Relaxed structures from a DFT study of these cases:
- S on Si's site with added H near the interface of SiO2 on Si0.75Ge0.25(001) strained to Si
- S on Si's site near the interface of SiO2 on Si0.75Ge0.25(001) strained to Si

They can include metastable forms and reference structures, such as a clean host or a free molecule. Learned potentials proposed many of the starting structures, and made any amorphous part.

A periodic cell (Ge20H7O69SSi112, charge -1), relaxed in r2SCAN:
209
Lattice="10.8886 0 0 0 10.8886 0 0.5327 0.1803 30.2467" pbc="T T T"
O 2.827 8.197 0.137
O 8.341 2.71 0.238
Si 4.405 4.122 0.647
Si 1.666 7.107 0.587
Si 3.944 9.32 0.626
Si 1.285 1.285 0.713
Si 9.149 9.105 0.74
Si 7.26 1.572 0.76
Si 9.451 3.782 0.835
Si 7.46 7.38 0.751
Si 2.817 5.423 1.846
Si 5.59 8.207 1.936
Si 2.835 0.042 1.962
Si 5.695 2.776 2.049
Si 8.332 5.528 1.957
Si 0.108 8.211 1.951
Si 8.302 10.853 2.087
Si 0.058 2.617 2.178
Si 4.228 1.406 3.313
Si 1.512 4.078 3.318
Si 4.216 6.779 3.256
Si 1.482 9.555 3.337
Si 7.015 4.154 3.392
Si 9.719 6.811 3.354
Si 6.865 9.553 3.4
Si 9.626 1.279 3.515
Si 2.883 8.175 4.65
Si 2.892 2.762 4.698
Ge 0.151 5.426 4.748
Ge 5.551 5.45 4.738
Si 8.32 8.187 4.691
Si 8.325 2.76 4.774
Ge 0.14 10.822 4.835
Ge 5.521 10.915 4.776
Ge 1.54 1.398 6.14
Si 4.206 4.077 6.145
Ge 1.548 6.837 6.126
Ge 6.976 6.842 6.127
Si 4.173 9.504 6.13
Ge 6.943 1.41 6.166
Si 9.678 4.073 6.162
Si 9.627 9.471 6.18
Si 0.148 2.742 7.53
Si 5.558 2.753 7.543
Si 2.888 5.446 7.526
Si 8.322 5.432 7.515
Si 0.132 8.155 7.532
Si 5.578 8.198 7.502
Si 2.863 10.875 7.525
Si 8.308 10.883 7.526
Si 4.202 1.377 8.878
Si 9.664 1.377 8.866
Si 1.534 4.069 8.885
Si 6.96 4.08 8.888
Si 4.237 6.837 8.868
Si 9.669 6.788 8.883
Si 1.501 9.521 8.883
Si 6.938 9.535 8.888
Si 2.895 8.192 10.241
Si 8.326 8.182 10.219
Si 2.892 2.735 10.277
Si 8.313 2.716 10.252
Ge 5.573 5.439 10.266
Ge 11.044 5.411 10.267
Ge 5.542 10.9 10.277
Ge 11.001 10.88 10.263
Si 9.667 4.03 11.642
Ge 1.529 6.856 11.647
Si 9.691 9.453 11.63
Ge 1.55 1.352 11.684
Ge 6.924 1.397 11.709
Si 4.229 4.072 11.699
Ge 6.984 6.824 11.657
Si 4.175 9.559 11.691
Si 11.027 2.701 13.033
Si 8.332 5.385 13
Si 2.905 5.463 13.045
Si 10.847 7.973 13.006
Si 5.57 8.208 12.994
Si 8.285 10.789 12.964
Si 5.561 2.78 13.165
Si 2.84 10.863 13.163
H 9.314 6.317 13.663
Si 1.344 9.354 14.233
Si 9.624 1.263 14.271
Si 1.519 4.088 14.373
Si 4.257 6.888 14.389
Si 6.949 9.47 14.409
Si 4.199 1.413 14.549
Si 7.008 4.149 14.486
Si 10.892 10.681 15.593
Si 8.364 2.637 15.69
Si 2.743 8.144 15.688
Ge 5.781 5.727 15.835
Si 3.018 3 15.942
Ge 5.622 10.879 15.897
S 10.084 7.264 15.998
Ge 11.16 5.261 16.057
Si 8.188 8.257 16.063
O 1.095 0.799 16.314
Si 10.038 3.479 17.087
Si 4.229 4.615 17.108
Si 3.928 9.611 17.053
Si 7.307 1.179 17.178
Si 1.867 6.577 17.23
Si 9.417 9.81 17.226
O 2.308 2.604 17.429
Si 0.835 1.91 17.458
Ge 6.825 7.153 17.609
O 3.128 5.662 17.748
O 8.438 0.143 17.764
H 3.045 10.584 17.754
O 5.031 3.993 18.383
O 6.792 2.036 18.47
H 9.611 3.801 18.463
O 1.15 7.241 18.542
Si 5.224 8.559 18.639
O 10.02 9.075 18.582
O 0.427 1.122 18.815
Si 6.33 3.427 19.142
O 7.561 4.492 19.214
O 9.584 6.46 19.247
Si 10.645 7.708 19.217
Si 8.008 6.055 19.43
O 5.867 9.841 19.476
O 4.605 7.578 19.811
Si 10.966 1.2 20.384
O 5.854 3.119 20.644
O 9.368 1.146 20.716
O 11.051 8.119 20.743
O 0.679 2.595 20.912
O 7.745 6.36 21.023
Si 5.633 10.405 20.977
O 4.654 0.796 21.065
O 0.736 10.767 21.069
O 3.264 2.984 21.261
Si 4.511 7.695 21.421
Si 4.721 2.356 21.493
O 7.059 10.874 21.55
O 1.586 4.973 21.645
Si 10.951 9.424 21.685
Si 8.607 0.251 21.843
Si 1.783 3.352 21.803
O 2.995 7.315 21.834
O 4.941 9.208 21.84
O 9.373 9.718 21.946
O 5.479 6.66 22.193
Si 6.981 6.128 22.431
Si 2.301 6.071 22.594
O 6.984 4.567 22.892
O 5.204 2.543 23.033
O 0.799 9.14 23.092
O 8.71 1.015 23.26
O 1.521 2.834 23.311
O 3.461 5.242 23.365
O 7.622 6.991 23.648
O 1.296 6.637 23.721
Si 6.204 3.518 23.858
H 1.985 3.242 24.049
Si 0.632 8.017 24.234
O 9.972 7.723 24.478
Si 8.087 1.223 24.725
O 7.202 2.579 24.714
O 5.345 4.39 24.92
Si 3.917 5.13 24.899
Si 8.539 7.22 24.958
O 7.192 10.805 25.135
O 2.755 4.204 25.557
O 4.028 6.591 25.568
O 1.294 8.528 25.601
O 9.326 1.437 25.743
O 8.684 5.811 25.761
O 7.951 8.376 25.939
O 5.434 8.845 25.944
H 2.767 10.551 26.003
Si 6.879 9.573 26.152
O 0.753 2.699 26.391
Si 4.543 7.679 26.655
Si 2.118 9.417 26.67
Si 10.151 2.24 26.87
Si 2.028 3.575 26.854
O 9.346 3.611 27.214
Si 8.955 5.188 27.232
O 3.257 8.424 27.3
O 3.104 2.625 27.59
O 6.921 10.214 27.643
O 5.266 4.176 27.659
O 1.624 4.803 27.81
O 5.412 6.853 27.755
O 1.108 9.989 27.797
O 10.173 6.035 27.918
O 5.367 1.47 27.972
O 10.343 1.199 28.102
O 7.595 5.352 28.08
Si 4.557 2.838 28.262
Si 6.011 5.46 28.339
Si 6.152 0.257 28.721
Si 0.575 5.55 28.783
Si 11.017 10.784 28.809
O 9.91 9.754 29.401
O 1.378 6.757 29.496
O 5.105 10.212 29.529
H 7.71 7.335 29.561
O 7.226 0.958 29.694
O 4.415 3.133 29.848
O 10.92 4.469 29.842
O 5.749 5.388 29.941
H 2.337 2.4 29.959
O 0.938 0.36 30.121

A periodic cell (Ge20H7O69SSi112, charge -1), relaxed in r2SCAN:
209
Lattice="10.8886 0 0 0 10.8886 0 0.5327 0.1803 30.2467" pbc="T T T"
O 2.818 8.195 0.131
O 8.337 2.705 0.228
Si 4.393 4.119 0.642
Si 1.655 7.104 0.575
Si 3.939 9.317 0.614
Si 1.277 1.286 0.708
Si 7.254 1.568 0.748
Si 7.45 7.381 0.746
Si 9.141 9.104 0.734
Si 9.444 3.78 0.821
Si 2.803 5.421 1.84
Si 8.322 5.524 1.946
Si 0.099 8.206 1.945
Si 5.58 8.205 1.931
Si 2.83 0.041 1.951
Si 5.689 2.773 2.039
Si 8.292 10.853 2.081
Si 0.047 2.618 2.172
Si 4.202 6.778 3.249
Si 4.22 1.405 3.304
Si 1.498 4.079 3.315
Si 9.709 6.803 3.347
Si 1.472 9.554 3.324
Si 7.006 4.154 3.382
Si 6.853 9.554 3.394
Si 9.614 1.28 3.508
Si 2.868 8.177 4.641
Si 2.882 2.762 4.688
Ge 5.538 5.448 4.727
Si 8.31 8.182 4.675
Ge 5.509 0.029 4.774
Si 8.312 2.761 4.769
Ge 0.135 5.42 4.753
Ge 0.13 10.821 4.824
Ge 1.53 1.397 6.128
Si 4.194 4.077 6.137
Ge 1.535 6.84 6.122
Ge 6.965 6.841 6.114
Si 4.152 9.508 6.125
Ge 6.927 1.419 6.166
Si 9.66 4.066 6.171
Si 9.614 9.467 6.163
Si 0.138 2.729 7.529
Si 5.538 2.76 7.548
Si 2.876 5.445 7.518
Si 8.296 5.429 7.519
Si 5.566 8.2 7.48
Si 11.006 8.162 7.528
Si 2.85 10.886 7.526
Si 8.293 10.873 7.508
Si 4.245 6.831 8.848
Si 4.184 1.386 8.889
Si 9.647 1.351 8.855
Si 1.528 4.06 8.875
Si 6.933 4.082 8.905
Si 9.651 6.793 8.871
Si 1.488 9.528 8.882
Si 6.9 9.551 8.87
Si 8.294 2.688 10.229
Ge 11.017 5.392 10.24
Si 2.935 8.223 10.202
Si 8.271 8.177 10.184
Si 2.881 2.744 10.298
Ge 5.54 5.442 10.299
Ge 5.527 10.918 10.292
Ge 11 10.894 10.282
Ge 1.612 6.801 11.542
Si 9.645 3.999 11.604
Si 9.54 9.536 11.59
Ge 1.516 1.393 11.722
Ge 6.905 1.419 11.729
Si 4.19 4.088 11.75
Ge 6.919 6.889 11.672
Si 4.169 9.573 11.712
Si 10.981 8.123 12.735
Si 8.343 5.43 12.888
Si 8.2 10.811 13.048
Si 10.997 2.748 13.081
Si 2.847 5.459 13.123
Si 5.563 8.276 13.069
Si 5.589 2.837 13.188
Si 2.822 10.884 13.167
S 10.037 6.47 13.721
Si 9.619 1.271 14.29
Si 1.336 9.342 14.31
Si 4.262 6.881 14.408
Si 1.422 4.134 14.509
Si 7.084 4.23 14.534
Si 4.184 1.468 14.577
Si 6.913 9.503 14.561
Si 10.838 10.654 15.625
Si 8.396 2.64 15.747
Si 2.739 8.097 15.728
Si 8.339 8.134 15.826
Ge 5.8 5.767 15.886
Ge 5.537 10.929 15.933
Si 2.993 3.014 15.95
H 9.953 6.174 16.183
O 1.131 0.681 16.333
Ge 11.113 5.178 16.326
Si 4.236 4.614 17.117
Si 3.898 9.594 17.093
Si 9.296 9.714 17.139
Si 7.279 1.162 17.194
Si 10.084 3.3 17.248
Si 1.864 6.536 17.298
O 2.349 2.515 17.431
Si 0.903 1.769 17.507
Ge 6.932 7.266 17.539
O 8.395 10.981 17.737
O 3.166 5.674 17.796
H 2.98 10.489 17.846
O 5.029 3.936 18.367
O 6.821 2.018 18.509
O 9.971 8.992 18.482
H 9.599 3.497 18.633
O 1.159 7.295 18.561
Si 5.268 8.54 18.625
O 0.585 0.975 18.884
Si 6.343 3.425 19.135
O 7.556 4.509 19.154
O 9.616 6.423 19.219
Si 10.629 7.709 19.221
Si 8.014 6.071 19.377
O 5.864 9.85 19.459
O 4.646 7.563 19.806
Si 11.028 1.15 20.418
O 9.417 1.094 20.698
O 5.877 3.153 20.65
O 11.004 8.145 20.744
O 0.702 2.576 20.911
O 7.755 6.354 20.985
Si 5.649 10.405 20.962
O 4.692 0.811 21.066
O 0.773 10.754 21.186
O 3.288 2.98 21.265
Si 4.535 7.694 21.411
Si 4.753 2.369 21.495
O 7.086 10.851 21.528
O 1.61 4.963 21.638
Si 10.955 9.408 21.744
Si 8.625 0.246 21.841
Si 1.804 3.341 21.799
O 3.018 7.302 21.827
O 4.949 9.213 21.827
O 9.386 9.72 22.03
O 5.505 6.67 22.196
Si 7.011 6.132 22.404
Si 2.337 6.052 22.587
O 7.014 4.576 22.89
O 5.234 2.555 23.037
O 0.814 9.075 23.131
O 8.697 1.063 23.232
O 1.538 2.831 23.309
O 3.502 5.223 23.352
O 7.664 6.996 23.617
O 1.344 6.589 23.74
Si 6.232 3.534 23.859
H 2.011 3.237 24.042
Si 0.662 7.951 24.27
O 10.011 7.637 24.526
Si 8.096 1.237 24.71
O 7.22 2.597 24.733
O 5.375 4.404 24.926
Si 3.941 5.13 24.892
Si 8.543 7.199 24.954
O 7.207 10.813 25.117
O 2.779 4.204 25.554
O 4.034 6.594 25.562
O 1.318 8.469 25.638
O 9.346 1.427 25.722
O 8.624 5.792 25.773
O 7.971 8.384 25.913
O 5.453 8.84 25.924
H 2.757 10.529 25.993
Si 6.895 9.576 26.129
O 0.762 2.703 26.376
Si 4.567 7.676 26.644
Si 2.134 9.393 26.681
Si 2.037 3.577 26.842
Si 10.164 2.231 26.853
O 9.35 3.594 27.206
Si 8.944 5.168 27.231
O 3.295 8.427 27.312
O 3.101 2.621 27.589
O 6.926 10.213 27.625
O 5.266 4.168 27.66
O 5.444 6.844 27.735
O 1.627 4.803 27.8
O 1.127 9.967 27.812
O 10.168 6.024 27.897
O 5.361 1.462 27.969
O 10.361 1.186 28.082
O 7.604 5.317 28.117
Si 4.555 2.831 28.259
Si 6.016 5.45 28.339
Si 6.154 0.248 28.707
Si 0.571 5.546 28.766
Si 11.024 10.774 28.803
O 9.909 9.75 29.396
O 1.367 6.757 29.484
O 5.112 10.199 29.519
H 7.697 7.337 29.556
O 7.225 0.949 29.684
O 4.41 3.124 29.846
O 10.916 4.469 29.831
O 5.727 5.393 29.938
H 2.325 2.403 29.953
O 0.93 0.358 30.123

A periodic cell (Ge20H7O69SSi112, charge +1), relaxed in HSE06:
209
Lattice="10.8886 0 0 0 10.8886 0 0.5327 0.1803 30.2467" pbc="T T T"
O 2.848 8.182 0.165
O 8.353 2.705 0.269
Si 4.435 4.127 0.643
Si 1.687 7.092 0.595
Si 3.959 9.309 0.636
Si 1.304 1.261 0.709
Si 9.174 9.097 0.747
Si 7.274 1.564 0.767
Si 9.469 3.771 0.846
Si 7.491 7.365 0.767
Si 2.848 5.418 1.849
Si 5.616 8.193 1.932
Si 2.843 0.018 1.971
Si 5.71 2.766 2.05
Si 8.353 5.513 1.972
Si 0.128 8.192 1.958
Si 8.321 10.842 2.086
Si 0.086 2.601 2.172
Si 4.243 6.769 3.249
Si 4.246 1.388 3.305
Si 1.546 4.057 3.304
Si 1.501 9.532 3.338
Si 7.035 4.137 3.39
Si 9.745 6.787 3.361
Si 6.891 9.534 3.391
Si 9.651 1.264 3.503
Si 2.912 8.159 4.636
Si 2.918 2.745 4.687
Ge 0.186 5.39 4.742
Ge 5.57 5.434 4.725
Si 8.344 8.168 4.676
Si 8.352 2.741 4.758
Ge 0.157 10.803 4.823
Ge 5.544 10.896 4.763
Ge 1.565 1.375 6.12
Ge 6.973 1.391 6.146
Si 4.235 4.056 6.13
Ge 1.588 6.81 6.105
Ge 7 6.82 6.11
Si 4.197 9.484 6.113
Si 9.712 4.032 6.154
Si 9.649 9.447 6.16
Si 0.173 2.694 7.528
Si 5.59 2.736 7.518
Si 2.924 5.424 7.511
Si 8.354 5.402 7.482
Si 0.165 8.129 7.493
Si 5.602 8.18 7.478
Si 2.89 10.857 7.5
Si 8.331 10.854 7.501
Si 4.225 1.365 8.839
Si 1.564 4.043 8.849
Si 9.696 6.77 8.832
Si 1.536 9.478 8.842
Si 9.692 1.307 8.866
Si 7.012 4.046 8.854
Si 4.292 6.804 8.852
Si 6.945 9.53 8.856
Si 8.334 8.151 10.148
Si 2.927 2.724 10.234
Si 8.341 2.667 10.22
Ge 5.65 5.408 10.245
Ge 11.051 5.381 10.212
Si 2.954 8.187 10.196
Ge 5.554 10.898 10.249
Ge 11.053 10.806 10.261
Ge 1.583 1.332 11.628
Si 4.287 4.049 11.64
Si 9.718 3.969 11.588
Ge 1.642 6.752 11.552
Ge 7.031 6.848 11.648
Si 9.611 9.433 11.606
Ge 6.937 1.383 11.686
Si 4.207 9.544 11.666
Si 11.075 8.068 12.84
Si 8.393 5.345 12.92
Si 11.076 2.662 12.989
Si 2.994 5.416 13.008
Si 5.601 8.22 12.986
Si 8.259 10.779 12.981
Si 5.594 2.795 13.13
Si 2.876 10.877 13.115
S 9.944 6.529 14.027
Si 9.61 1.291 14.216
Si 1.672 3.965 14.287
Si 4.281 6.897 14.348
Si 1.367 9.44 14.321
Si 6.898 9.513 14.437
Si 4.228 1.417 14.545
Si 7.011 4.217 14.478
Si 8.365 2.69 15.621
Ge 0.339 5.318 15.637
Si 2.833 8.223 15.649
Si 10.815 10.759 15.613
Si 3.063 2.955 15.938
Ge 5.768 5.791 15.855
H 9.049 7.447 15.908
Ge 5.621 10.931 15.901
Si 8.001 8.439 16.187
O 0.986 0.908 16.314
Si 10.046 3.678 16.885
Si 1.77 6.681 17.019
Si 7.274 1.302 17.147
Si 4.162 4.656 17.069
Si 3.917 9.707 17.073
Si 9.311 9.944 17.246
Si 0.777 2.053 17.44
O 2.296 2.632 17.402
O 2.917 5.638 17.533
H 2.946 10.685 17.626
Ge 6.69 7.23 17.683
O 8.435 0.337 17.784
H 9.587 4.232 18.167
O 6.652 2.193 18.343
O 0.951 7.269 18.279
O 4.928 4.177 18.418
O 9.966 9.132 18.505
Si 5.111 8.626 18.717
O 11.167 1.33 18.786
Si 6.23 3.537 19.127
Si 10.57 7.767 19.149
O 7.496 4.56 19.184
O 9.484 6.554 19.17
Si 7.933 6.115 19.45
O 5.812 9.88 19.517
O 4.452 7.665 19.859
Si 10.9 1.297 20.384
O 5.784 3.155 20.607
O 11.086 8.178 20.619
O 9.316 1.223 20.752
O 0.639 2.662 20.935
O 7.73 6.39 21.036
Si 5.595 10.45 21.027
O 0.692 10.824 20.956
O 4.615 0.836 21.071
O 3.217 3.02 21.266
Si 4.671 2.395 21.495
Si 4.457 7.75 21.483
Si 10.939 9.471 21.59
O 7.03 10.913 21.564
O 1.557 5.018 21.692
Si 8.586 0.264 21.849
Si 1.749 3.398 21.839
O 9.353 9.729 21.812
O 2.96 7.359 21.914
O 4.908 9.257 21.888
O 5.472 6.715 22.181
Si 6.963 6.164 22.454
Si 2.265 6.107 22.658
O 6.944 4.601 22.883
O 5.183 2.577 23.014
O 0.771 9.171 22.991
O 8.73 0.932 23.3
O 1.494 2.854 23.33
O 3.43 5.275 23.406
O 7.63 7.008 23.657
Si 6.189 3.532 23.849
O 1.243 6.693 23.751
H 1.951 3.242 24.081
Si 0.608 8.11 24.199
O 9.946 7.854 24.47
Si 8.075 1.216 24.74
O 7.205 2.577 24.654
O 5.33 4.38 24.924
Si 3.906 5.125 24.931
Si 8.549 7.268 24.964
O 7.158 10.824 25.169
O 1.309 8.683 25.513
O 2.747 4.19 25.573
O 4.032 6.578 25.602
O 9.299 1.46 25.763
O 8.759 5.864 25.756
O 7.92 8.39 25.95
O 5.41 8.851 25.979
H 2.825 10.627 26.076
Si 6.852 9.583 26.175
O 0.748 2.687 26.415
Si 4.516 7.685 26.68
Si 2.123 9.478 26.658
Si 10.136 2.253 26.884
Si 2.019 3.567 26.871
O 9.352 3.64 27.214
Si 8.969 5.219 27.226
O 3.209 8.425 27.283
O 3.102 2.635 27.618
O 5.267 4.184 27.673
O 6.906 10.216 27.667
O 1.609 4.799 27.815
O 5.369 6.865 27.798
O 1.086 10.011 27.779
O 5.366 1.482 28.001
O 7.584 5.395 28.031
O 10.169 6.046 27.963
O 10.316 1.209 28.117
Si 4.558 2.85 28.274
Si 6.01 5.476 28.336
Si 6.149 0.266 28.738
Si 0.578 5.546 28.798
Si 11.008 10.795 28.803
O 9.925 9.751 29.419
O 1.397 6.736 29.522
H 7.755 7.298 29.582
O 5.108 10.226 29.56
O 7.225 0.956 29.715
O 4.418 3.149 29.861
O 10.937 4.47 29.869
O 5.792 5.379 29.947
H 2.398 2.371 29.98
O 0.94 0.364 30.114

A periodic cell (Ge20H7O69SSi112, charge +1), relaxed in HSE06:
209
Lattice="10.8886 0 0 0 10.8886 0 0.5327 0.1803 30.2467" pbc="T T T"
O 2.802 8.207 0.175
O 8.308 2.728 0.267
Si 4.384 4.129 0.633
Si 1.644 7.109 0.596
Si 3.927 9.327 0.633
Si 1.268 1.288 0.711
Si 9.134 9.121 0.749
Si 7.235 1.578 0.761
Si 9.425 3.796 0.842
Si 7.438 7.397 0.772
Si 2.799 5.432 1.85
Si 2.808 0.048 1.969
Si 5.661 2.781 2.047
Si 8.3 5.542 1.972
Si 0.078 8.214 1.964
Si 5.564 8.217 1.952
Si 8.274 10.866 2.094
Si 10.92 2.621 2.175
Si 4.187 1.425 3.318
Si 1.478 4.091 3.314
Si 4.18 6.794 3.261
Si 1.448 9.567 3.337
Si 6.973 4.168 3.39
Si 9.669 6.833 3.372
Si 6.829 9.574 3.404
Si 9.589 1.299 3.516
Si 2.844 8.192 4.648
Si 2.851 2.783 4.703
Ge 0.107 5.435 4.746
Ge 5.507 5.462 4.737
Si 8.267 8.215 4.707
Ge 5.479 0.046 4.78
Si 8.285 2.779 4.771
Ge 0.1 10.838 4.831
Ge 1.491 1.418 6.14
Ge 1.496 6.859 6.117
Ge 6.905 6.868 6.137
Si 4.119 9.528 6.13
Ge 6.896 1.439 6.164
Si 4.16 4.101 6.151
Si 9.628 4.092 6.167
Si 9.574 9.51 6.186
Si 5.512 2.779 7.545
Si 10.985 2.761 7.534
Si 2.825 5.468 7.522
Si 8.261 5.456 7.51
Si 5.497 8.222 7.517
Si 10.967 8.185 7.518
Si 2.817 10.9 7.526
Si 8.257 10.924 7.537
Si 4.154 1.404 8.874
Si 9.593 1.438 8.893
Si 1.496 4.076 8.883
Si 6.896 4.121 8.891
Si 9.613 6.819 8.859
Si 4.129 6.868 8.888
Si 1.431 9.553 8.874
Si 6.873 9.567 8.87
Ge 10.974 5.421 10.228
Si 8.247 8.192 10.183
Si 2.855 2.754 10.286
Si 8.255 2.803 10.29
Ge 5.47 5.456 10.256
Si 2.785 8.239 10.274
Ge 5.497 10.933 10.27
Ge 10.964 10.941 10.255
Ge 6.859 6.879 11.617
Si 9.528 9.571 11.559
Ge 1.491 1.406 11.704
Ge 6.863 1.458 11.696
Si 4.163 4.096 11.725
Si 9.648 4.112 11.697
Ge 1.463 6.78 11.669
Si 4.109 9.598 11.672
Si 10.879 8.214 12.868
Si 8.219 5.484 12.977
Si 5.479 8.257 12.986
Si 8.204 10.876 12.983
Si 11.005 2.77 13.08
Si 2.846 5.449 13.123
Si 2.813 10.905 13.148
Si 5.537 2.825 13.168
S 9.365 7.079 14.119
Si 9.624 1.293 14.27
Si 1.4 9.35 14.333
Si 4.252 6.878 14.392
Si 6.794 9.596 14.373
Si 1.475 4.099 14.495
Si 7.036 4.152 14.534
Si 4.16 1.454 14.567
Si 10.932 10.727 15.566
Si 8.184 8.285 15.694
Si 8.418 2.624 15.75
Ge 5.796 5.735 15.832
Si 2.769 8.068 15.759
Ge 5.532 10.934 15.925
Si 3.007 2.996 15.966
H 10.164 6.215 16.116
O 1.184 0.737 16.322
Ge 0.346 5.153 16.301
Si 9.48 9.69 17.038
Si 4.293 4.562 17.113
Si 3.951 9.559 17.095
Si 7.323 1.096 17.16
Si 10.111 3.329 17.215
Si 1.963 6.476 17.341
Si 0.919 1.798 17.518
O 2.363 2.544 17.455
Ge 7.012 7.138 17.477
O 8.369 10.781 17.571
O 3.272 5.634 17.831
H 3.052 10.44 17.885
O 5.156 3.816 18.258
O 10.046 8.843 18.309
O 6.95 1.925 18.511
H 9.66 3.567 18.599
O 1.237 7.212 18.593
Si 5.386 8.543 18.589
O 0.535 0.978 18.851
Si 6.429 3.336 19.112
O 7.621 4.446 19.114
O 9.682 6.365 19.205
Si 10.697 7.645 19.204
Si 8.101 5.982 19.39
O 5.951 9.858 19.401
O 4.837 7.514 19.742
Si 11.042 1.175 20.413
O 5.915 3.112 20.604
O 9.439 1.136 20.71
O 11.011 8.186 20.683
O 0.758 2.595 20.849
Si 5.693 10.409 20.914
O 4.717 0.797 20.994
O 7.806 6.283 20.962
O 0.793 10.768 21.142
O 3.33 2.977 21.221
Si 4.622 7.666 21.351
Si 4.781 2.346 21.462
O 7.114 10.871 21.485
O 1.661 4.965 21.607
O 3.1 7.26 21.705
O 4.988 9.2 21.735
Si 10.968 9.433 21.713
Si 8.644 0.267 21.842
Si 1.851 3.349 21.767
O 9.399 9.734 21.969
O 5.587 6.68 22.171
Si 7.07 6.101 22.41
Si 2.395 6.065 22.541
O 7.018 4.553 22.886
O 5.267 2.524 22.992
O 0.818 9.098 23.089
O 8.705 1.039 23.244
O 1.572 2.816 23.26
O 3.537 5.248 23.337
O 7.755 6.964 23.59
O 1.401 6.65 23.66
Si 6.231 3.506 23.852
H 1.987 3.231 24.02
Si 0.701 7.98 24.241
O 10.065 7.635 24.532
Si 8.105 1.226 24.725
O 7.22 2.577 24.719
O 5.35 4.352 24.908
Si 3.941 5.126 24.888
Si 8.595 7.199 24.955
O 7.221 10.809 25.138
O 2.749 4.234 25.538
O 4.073 6.58 25.56
O 1.376 8.518 25.583
O 9.357 1.441 25.72
O 8.662 5.801 25.78
O 7.993 8.388 25.885
O 5.475 8.824 25.936
Si 6.909 9.568 26.142
H 2.79 10.567 26.052
O 0.768 2.71 26.377
Si 4.58 7.666 26.65
Si 2.156 9.406 26.685
Si 2.039 3.589 26.839
Si 10.173 2.236 26.855
O 9.361 3.597 27.215
Si 8.961 5.172 27.24
O 3.301 8.415 27.302
O 3.121 2.643 27.565
O 6.919 10.204 27.64
O 5.304 4.159 27.668
O 1.626 4.789 27.827
O 5.442 6.835 27.75
O 1.114 9.938 27.807
O 10.182 6.023 27.912
O 5.355 1.458 27.994
O 10.371 1.178 28.072
O 7.619 5.336 28.118
Si 4.563 2.837 28.257
Si 6.033 5.449 28.345
Si 6.152 0.244 28.721
Si 0.574 5.543 28.785
Si 11.031 10.768 28.796
O 9.914 9.764 29.42
O 1.372 6.746 29.513
H 7.682 7.343 29.587
O 5.115 10.204 29.552
O 7.216 0.951 29.704
O 4.391 3.147 29.84
O 10.9 4.49 29.866
O 5.741 5.389 29.946
H 2.346 2.417 29.986
O 0.95 0.363 30.105
